Computed values

compound, functional, result
"B migration along the Si⁰-Si³⁺-O path at the Si(110)/SiO₂ interface (model E, entry 2, Si-Si bond length 2.30 Å, Si-O-Si angle 121°) in the +1 charge state", PET-MAD (a learned potential), total-energy change for the migration step 0.814 eV; migration barrier 1.83 eV
"Si hopping along Si²⁺-O-Si²⁺ at a Si(001)/SiO2 interface, model A (across 7: Si-O-Si 138°)", PET-MAD (a learned potential), "defect formation energy E_form, taking the atom in crystalline silicon as the reference 2.73 eV; total-energy change for the migration step 0.00476 eV"
oxygen on Pd_ML/Au(111) exposed to 300 L O₂ at 300 K, kinetic Monte Carlo on PET-MAD (a learned potential), O adatom coverage 0.67 ML
O/Ir/Pt/Ir(111) at -1.8% strain, "BEEF-vdW (Quantum ESPRESSO, free layers: 2, k points: 12, layers: 4)", "adsorption energy of oxygen at a coverage of 1/4 ML -1.81 eV; differential O adsorption energy from 1/4 to 1/2 ML -1.28 eV; ΔE_ads(O, 1/2 → 1 ML) -0.0186 eV; work function at 1/4 ML relative to the clean surface 0.25 eV; perpendicular O vibrational frequency at 1/4 ML 516 cm^-1"
a (10-13) grain boundary in Ru with C in hole 3, PET-MAD (a learned potential), mean segregation energy ΔE_seg per point defect -0.182 eV; excess volume Vex 0.348 Å
+3.5%-strained Si(110)/SiO₂ interface model A with P migrating across site 19 on the Si³⁺–O–Si⁴⁺ path (θ(Si–O–Si) = 143°), PET-MAD (a learned potential), total-energy change for the migration step 0.128 eV; migration barrier 0.989 eV
"Si-site Se at the junction of amorphous Ti₀.₃₃(Si,Ge)0.67 with Si₀.₅Ge₀.₅ (sample no. 2, layer 4, site no. 1, local environment: 1 Ge, 3 Si)", "a tunnelling model on r²SCAN (VASP, unrelaxed)", log10 of the specific contact resistivity in Ω·cm² -9.47
"single Be hop via Si⁰-Si²⁺-O (Si(001)/SiO₂ interface, model A, entry #20, r(Si-Si) = 2.36 Å, θ(Si-O-Si) = 139°, ε = +4.0%, q = +1)", "HSE06 (VASP, on a learned potential's structure, mesh: 2)", total-energy change for the migration step -0.726 eV; migration barrier 1.27 eV
O/Os/Ru/Os(0001) at +1% strain, PET-MAD (a learned potential), "adsorption energy of oxygen at a coverage of 1/4 ML -3.71 eV; differential O adsorption energy from 1/4 to 1/2 ML -3.26 eV; ΔE_ads(O, 1/2 → 1 ML) -2.65 eV; perpendicular O vibrational frequency at 1/4 ML 517 cm^-1"
"In for Si in the film (site 7, with 4 Ti, 2 Ge and 2 Si as neighbours) at a contact of amorphous Ti0.33(Si,Ge)0.67 on Si0.5Ge0.5, sample 4", "a tunnelling model on r²SCAN (VASP, relaxed)", log10 of the specific contact resistivity in Ω·cm² -8.88
oxygen on Al(111) at -2% strain, the mean of r²SCAN and BEEF-vdW, adsorption energy of oxygen at a coverage of 1/4 ML -4.39 eV; differential O adsorption energy from 1/4 to 1/2 ML -4.59 eV; work function at 1/4 ML relative to the clean surface -0.098 eV; perpendicular O vibrational frequency at 1/4 ML 403 cm^-1; energy cost of switching the first and second atomic layers with O on the surface 0.00 eV per atom
silicon contacted by amorphous Ti₀.₅₀Si₀.₅₀ (sample 3) with Ga in place of Si at site 1 of plane 4 (4 neighboring Si atoms), "r²SCAN (VASP, relaxed)", bulk-to-site segregation energy -0.867 eV; ΔSBH for electrons 0.611 eV; dopant-induced volume change ΔV 0.468 Å³
silicon contacted by amorphous Ti₀.₃₃Si₀.₆₇ (sample 4) with Se in place of Si at site 1 of plane 1 (4 neighboring Si atoms), "r²SCAN (VASP, relaxed)", bulk-to-site segregation energy -1.90 eV; ΔSBH for electrons -0.402 eV; dopant-induced volume change ΔV -3.06 Å³
"Si³⁺–O–Ge pathway for Si migration with germanium in place of Si⁴⁺ in model A of the Si(110)–SiO₂ interface (across 1, θ(Si–O–Si) = 125°, strain ε = -0.1%)", "HSE06 (CP2K, on a learned potential's structure)", "defect formation energy E_form, taking the atom in crystalline silicon as the reference 3.34 eV; total-energy change for the migration step -1.29 eV"
"As hopping along Si²⁺-O-Si⁴⁺ at a thick Si(001)/SiO2 interface, model F (across 25: Si-O-Si 159°)", PET-MAD (a learned potential), "defect formation energy E_form, taking the atom in crystalline silicon as the reference 4.01 eV; total-energy change for the migration step 0.186 eV"
monolayer Mg/Zr(0001) surface with adsorbed oxygen, PET-MAD (a learned potential), "adsorption energy of oxygen at a coverage of 1/4 ML -5.71 eV; differential O adsorption energy from 1/4 to 1/2 ML -6.01 eV; ΔE_ads(O, 1/2 → 1 ML) -5.84 eV; perpendicular O vibrational frequency at 1/4 ML 340 cm^-1"
a Σ5(310) grain boundary in Rh, "LDA (SIESTA, unrelaxed, basis: double-ζ polarised)", grain boundary specific resistivity 0.5377 fΩ m²
Cl-doped W Σ17(530) grain boundary (interstitial positions 1 and 3 both occupied), PET-MAD (a learned potential), mean segregation energy ΔE_seg per point defect -4.10 eV; grain-boundary energy γGB -2.03 J m-2; excess volume Vex 1.42 Å
"Si⁰–Si³⁺–CH₂ migration path of As, with the CH₂ group occupying the O site, for entry 19 (2.37 Å Si–Si bond, 139° Si–O–Si angle) in model A of the Si(110)–SiO₂ interface with +4.4% applied strain", PET-MAD (a learned potential), total-energy change for the migration step 1.88 eV; migration barrier 2.05 eV
"P for Si in plane 3 (site 1, with 1 Ge and 3 Si as neighbours) at a contact of amorphous Ti0.50(Si,Ge)0.50 on Si0.5Ge0.5, wide sample 10", "a tunnelling model on HSE06 (VASP, unrelaxed)", log10 of the specific contact resistivity in Ω·cm² -9.06
"In-for-Si substitution at plane 1, site 1 (4-fold coordinated by Si) in wide sample 5 of the a-Ti₀.₅₀Si₀.₅₀-on-Si contact", "PET-MAD (a learned potential, unrelaxed)", bulk-to-site segregation energy -0.232 eV
Σ5 (310) boundary in molybdenum, "r²SCAN (VASP, on a learned potential's structure, cutoff ev: 450, mesh ang: 45, semicore: True)", grain-boundary energy γGB 1.85 J m-2
"Al-for-Si substitution at plane 5, site 3 (4-fold coordinated by Si) in wide sample 3 of the a-Ti₀.₅₀Si₀.₅₀-on-Si contact", HSE06 + SOC, bulk-to-site segregation energy -0.931 eV; ΔSBH for electrons 0.440 eV
"S migrating along Ga-O-Si⁴⁺ (Ga substituting for Si⁴⁺) in amorphous SiO₂ (model B, across 2, Si-O-Si bond angle 117°)", DFT-HSE06, total-energy change for the migration step 0.445 eV; migration barrier 0.866 eV
"C hopping along CH2(for O)-Si⁴⁺-CH2(for O) at a Si(110)/SiO2 interface, model D (around 26: Si-O-Si 156° and 125°)", PET-MAD (a learned potential), total-energy change for the migration step 3.59 eV; migration barrier 4.29 eV
a Σ19(331) grain boundary in Co with F for its roomy atom, LDA (VASP), mean segregation energy ΔE_seg per point defect -2.13 eV; grain-boundary energy γGB -1.17 J m-2
"lead atom hopping via Si⁰–C–NH, with carbon in place of Si⁺ and NH in place of oxygen, in model A of the +1.4%-strained Si(110)–SiO₂ interface (entry no. 46, Si–Si distance 2.36 Å, Si–O–Si angle 146°)", PET-MAD (a learned potential), total-energy change for the migration step -2.35 eV; migration barrier 1.09 eV
2-fold supercell of the Σ5(210) boundary in Cu with C segregated interstitially at positions 1 and 2, DFT-r2SCAN, mean segregation energy ΔE_seg per point defect -1.37 eV; excess volume Vex 0.881 Å; grain boundary specific resistivity 0.7031 fΩ m²
"S hopping along O-Si⁴⁺-O in amorphous SiO2, model G (around 60: Si-O-Si 130° and 148°) at +3.0% strain", PET-MAD (a learned potential), total-energy change for the migration step -2.08 eV; migration barrier 0.178 eV
"gallium impurity occupying germanium site 5 in plane 3, surrounded by 2 Ge and 2 Si, at an amorphous Ti₀.₅₀(Si,Ge)0.50 contact on Si₀.₅Ge₀.₅ (wide sample 7)", HSE06 + SOC (our DFT code), bulk-to-site segregation energy -0.365 eV; ΔSBH for electrons 0.233 eV
"a (10-11) grain boundary in Ru with O in hole 2, in a 2-fold cell", PET-MAD (a learned potential), mean segregation energy ΔE_seg per point defect -0.745 eV; grain-boundary energy γGB -0.0543 J m-2; excess volume Vex 0.325 Å
"Sn for Si in plane 4 (site 6, with 4 Si as neighbours) at a contact of amorphous Ti0.50Si0.50 on Si, wide sample 6", "a tunnelling model on r²SCAN (VASP, relaxed)", log10 of the specific contact resistivity in Ω·cm² -9.16